Computed values

## MnSiB (No. 31)
DFT (PBE) results
net magnetic moment μ: 0.0 μB per atom

## lanthanum scandium oxide La2ScO4 (No. 64)
DFT (PBE) results
net magnetic moment μ: 0.1 μB per atom

## LiCu4FeO8 (C2/m)
r2SCAN meta-GGA results
net magnetic moment μ: 0.4 μB per atom

## Sc-Ru-Al compound ScRu2Al (No. 225)
r2SCAN meta-GGA results
net magnetic moment μ: 0.0 μB per atom

## Fe(OH)3 (No. 161)
r²SCAN+U+rVV10 results
net magnetic moment μ: 0.0 μB per atom

## potassium calcium bismuth iodide KCaBiI6 (No. 149)
vdW-DF-cx results
net magnetic moment μ: 0.0 μB per atom

## BaIBr (No. 156)
rev-vdW-DF2 results
net magnetic moment μ: 0.0 μB per atom

## manganese silicide Mn3Si (No. 194)
r2SCAN meta-GGA results
net magnetic moment μ: 0.6 μB per atom